Computed values

| compound | system | method | remark | eigenstrain along the c axis [%] | eigenstrain perpendicular to the c axis [%] | relative change in lattice parameter per unit dopant concentration [Å³] | calculated ΔEg from dopant-induced strain only [eV] |
|---|---|---|---|---|---|---|---|
| 2H-stacked MoS2 (P63/mmc) in which osmium substitutes for 4.17% of the molybdenum atoms (impurity density 7.7×10²⁰ cm⁻³) | bulk layered crystal, periodic array of neutral dopants, at the undoped r2SCAN+rVV10 lattice, site symmetry mm2 | r²SCAN+rVV10 | not checked against measurements | -0.089 | 0.094 | 0.43 | -0.006 |